Computed values

GeBiSbTe₄ (space group C2/m, no. 12), biaxial ε∥ = -0.8%, (001) plane / DFT (PBEsol) / d_max from Sb to its first coordination shell: 3.232 Å / lattice strain Δd/d0 of the (001) planes: 0.882 %